| Crystal | Space group | System | Functional | Remark | Electron affinity [eV] | observed |
|---|---|---|---|---|---|---|
| (112̄0)-oriented AlIn₂NP₂ surface | No. 156 | 3.8 Å slab | r2SCAN meta-GGA | - | 3.63 | - |
| (112̄0)-oriented Al₃P₂As surface | No. 156 | 3.9 Å slab | HSE06@PBE | - | 3.45 | - |
| 3R-MoS₂ | - | 2D sheet, 3-layer | DFT-LDA | doubtful | 4.58 | MoS2 (P63/mmc): electron affinity 4 eV |
| (110)-oriented MgO surface | - | 7.4 Å slab | DFT (PBEsol) | - | 2.72 | MgO (Fm-3m): electron affinity 0.85 eV |
| (001)-oriented rock-salt MgSe surface | - | 16.3 Å slab | HSE06@PBE | - | 3.04 | - |
| (100)-oriented Pb₂SnS₃ surface | No. 71 | 8.3 Å slab | HSEsol | - | 3.38 | - |
| (112̄0)-oriented LuYSe₂F₂ surface | No. 166 | 8.1 Å slab | DFT (PBE) | - | 3.01 | - |
| Sn₂GeZnO₄ | No. 6 | 2D sheet, number of layers: 1 | optB88-vdW | doubtful | 2.16 | - |
| (101̄0)-oriented hexagonal-diamond Ge surface | - | hydrogen-terminated film, 13.8 Å thick | PBEsol+D3 | - | 3.73 | - |
| (101)-oriented Bi₂O₂Se surface | No. 139 | 11.1 Å slab | WC | - | 3.29 | - |
| ordered W₀.₅Mo₀.₅Se₂ | No. 59 | 2D sheet, number of layers: 1 | DFT (PBEsol) | - | 3.67 | - |
| Ga2SbBi | R3m | (11-20) surface, 4.5 Å film | DFT (PBE) | - | 3.82 | - |
| β-Sn3N4 | P63/m | (0001) surface, 8.6 Å film | rev-vdW-DF2 | - | 5.87 | - |
| 6H-CdI2 | P-3m1 | sheet, 4 layers | DFT-LDA | - | 4.28 | - |
| PtS2 | P-3m1 | sheet, 2 layers | HSE06 hybrid DFT | - | 4.61 | - |
| In6Se5S | Cm | sheet, 1 layer | PBE+D3(BJ) | doubtful | 4.42 | - |